According to DFT-r2SCAN, a Ga atom (bonded to 4 O; 3.88 Å from the defect) at an O vacancy holding two H (charge +2; as one H on metal and a hydroxyl; the missing O was bonded to 3 Ga; nearest metals Ga at 1.9 Å, Ga at 1.9 Å, Ga at 3.1 Å, Ga at 3.8 Å and Ga at 3.9 Å) in amorphous In-Ga oxide (In:Ga = 1:5) (remark: not checked against measurements; a learned potential made the glass; without the cell's charged background, about 0.2 eV higher per unit of positive charge; with the core hole its sign may differ) has a Ga 1s binding energy shift without final-state effects, relative to the Ga average in the defect-free film of 0.54 eV and an initial-state Ga 1s core-level binding energy shift relative to the same atom in the defect-free structure of 0.10 eV.
At the DFT-r2SCAN level, a Ga atom (with a share of the trapped electrons; neighbours O at 1.88, 1.98 and 2.03 Å; nearest metal Ga at 2.43 Å; 1.42 Å from the defect) at an O vacancy (charge 0; the missing O was bonded to 2 Ga and 1 Zn; nearest metals Ga at 1.4 Å, Ga at 1.7 Å, Zn at 2.3 Å, Ga at 3.1 Å and Ga at 3.1 Å) in amorphous gallium zinc oxide with an atomic Ga:Zn ratio of 2:1 (remark: not checked against measurements; a learned potential made the glass; with the core hole its sign may differ) shows a Ga 1s binding energy shift without final-state effects, relative to the Ga average in the defect-free film of 0.41 eV and an initial-state Ga 1s core-level binding energy shift relative to the same atom in the defect-free structure of 0.29 eV.
At the DFT-r2SCAN level, a Ga atom (bonded to 5 O; 3.89 Å from the defect) at an O vacancy with one H 3.9 Å away (charge -1; as H on metal; the missing O was bonded to 2 Ga and 2 Zn; the metals nearest to the vacant site are Ga at 1.4 Å, Ga at 1.7 Å, Ga at 2.1 Å, Ga at 3.0 Å and Ga at 3.6 Å) in amorphous Ga-Zn oxide (Ga:Zn = 5:1) (remark: not checked against measurements; a learned potential made the glass; metals trap two of the electrons; without the cell's charged background, about 0.2 eV higher per unit of positive charge; with the core hole its sign may differ) shows a Ga 1s binding energy shift without final-state effects, relative to the Ga average in the defect-free film of -0.01 eV and an initial-state Ga 1s core-level binding energy shift relative to the same atom in the defect-free structure of 0.24 eV.
At the DFT-r2SCAN level, a Ga atom (bonded to 4 O; 3.25 Å from the defect) at interstitial H (charge +1; as a hydroxyl; nearest metals Ga at 2.4 Å, Ga at 2.5 Å, Ga at 3.0 Å, Ga at 3.1 Å and Ga at 3.2 Å) in amorphous Ga2O3 (remark: not checked against measurements; a learned potential made the glass; without the cell's charged background, about 0.2 eV higher per unit of positive charge; with the core hole its sign may differ) shows a Ga 1s binding energy shift without final-state effects, relative to the Ga average in the defect-free film of 0.55 eV and an initial-state Ga 1s core-level binding energy shift relative to the same atom in the defect-free structure of 0.12 eV.